Computed values

At the r²SCAN+U level, calcium manganese pyrophosphate [P-1] shows a rms displacement along one axis at 298 K (Ca) of 0.099 Å, a rms displacement along one axis at 298 K (Mn) of 0.086 Å, a rms displacement along one axis at 298 K (P) of 0.073 Å and a rms displacement along one axis at 298 K (O) of 0.097 Å.

According to r²SCAN+rVV10, Ba3TeSe2 [P-3m1] has a rms displacement along one axis at 298 K (Ba) of 0.104 Å, a rms displacement along one axis at 298 K (Te) of 0.107 Å and a rms displacement along one axis at 298 K (Se) of 0.107 Å.